Computed values

When vacancy-compensated Mg-doped Pca2₁ HfO2, Mg on 3.12% of cation sites and vacancies on 1.56% of O sites ((111) epitaxial film, 0% biaxial strain, alloy modeled by one Hf31MgO63 SQS) is calculated with r²SCAN+rVV10, the mean Mg charge state from Bader partitioning, positive for electron loss is 1.77 e, the mean Hf charge state from Bader partitioning, positive for electron loss is 2.73 e and the mean O charge state from Bader partitioning, positive for electron loss is -1.37 e.
We ran r²SCAN+rVV10 on vacancy-compensated Mg-doped Pca2₁ ZrO2, Mg on 3.12% of cation sites and vacancies on 1.56% of O sites ((001) epitaxial film, -1% biaxial strain, alloy modeled by one Zr31MgO63 SQS) and found that its mean Mg charge state from Bader partitioning, positive for electron loss is 1.77 e, its mean Zr charge state from Bader partitioning, positive for electron loss is 2.69 e and its mean O charge state from Bader partitioning, positive for electron loss is -1.35 e.